Simulation summary

Within a study of an altermagnet's splitting in HSE06 (with r2SCAN+U+rVV10's k-mesh correction), TiCl$_{2}$ [Fd$\bar{3}$m, #227] is found to have a mean altermagnetic splitting in HSE06 of 0.027 eV.
CsAg2F5 [C2/c] was studied in a study of an altermagnet's splitting in HSE06 (with r2SCAN+rVV10's k-mesh correction), where its mean altermagnetic splitting in HSE06 equals 0.042 eV.
Within a test of r2SCAN+U's magnetic order (no splitting calculated), Mn$_{2}$O$_{5}$P [C2/c, #15] is found to have a mean altermagnetic splitting in HSE06 of 0.000 eV.
VScRbF$_{6}$ [Imma, #74] was studied in a test of r2SCAN+rVV10's magnetic order (no splitting calculated), where its mean altermagnetic splitting in HSE06 equals 0.000 eV.
CrNiLiF$_{6}$ [P4$_{2}$nm, #102] was studied in a test of r2SCAN+U's magnetic order (no splitting calculated), where its mean altermagnetic splitting in HSE06 equals 0.000 eV.
FeNdO$_{3}$ [Pnma, #62] was studied in a study of an altermagnet's splitting in HSE06 (with r2SCAN+U's k-mesh correction) (remark: from a coarse k-mesh), where its mean altermagnetic splitting in HSE06 equals 0.011 eV.
Within a test of r2SCAN's magnetic order (no splitting calculated), Co2SeCl2 [I-4m2] is found to have a mean altermagnetic splitting in HSE06 of 0.000 eV.
Within a test of r2SCAN's magnetic order (no splitting calculated), MnFeO$_{5}$P [C2/c, #15] is found to have a mean altermagnetic splitting in HSE06 of 0.000 eV.
Within a test of r2SCAN+U's magnetic order (no splitting calculated), FeBeCl$_{5}$ [C2/c, #15] is found to have a mean altermagnetic splitting in HSE06 of 0.000 eV.
Within a study of an altermagnet's splitting in HSE06 (with r2SCAN's k-mesh correction), CuFe2Sn2O6(OH)4 [P21/c] (remark: from a coarse k-mesh) is found to have a mean altermagnetic splitting in HSE06 of 0.027 eV.
Within a study of an altermagnet's splitting in HSE06 (with r2SCAN+U's k-mesh correction), MnCl2 [Pnnm] is found to have a mean altermagnetic splitting in HSE06 of 0.106 eV.
CuNiO$_{5}$S [P$\bar{1}$, #2] was studied in a test of r2SCAN+U's magnetic order (no splitting calculated), where its mean altermagnetic splitting in HSE06 equals 0.000 eV.
Within a test of r2SCAN+rVV10's magnetic order (no splitting calculated), IrCsO$_{4}$ [Ima2, #46] is found to have a mean altermagnetic splitting in HSE06 of 0.000 eV.
Cu2O(PO4) [C2/c] was studied in a test of r2SCAN's magnetic order (no splitting calculated), where its mean altermagnetic splitting in HSE06 equals 0.000 eV.
Within a study of an altermagnet's splitting in HSE06 (with r2SCAN's k-mesh correction), CuFeO$_{5}$P [C2/c, #15] (remark: from a coarse k-mesh) is found to have a mean altermagnetic splitting in HSE06 of 0.085 eV.
Within a study of an altermagnet's splitting in HSE06 (with r2SCAN+U's k-mesh correction), CoF$_{4}$ [Fdd2, #43] (remark: from a coarse k-mesh) is found to have a mean altermagnetic splitting in HSE06 of 0.061 eV.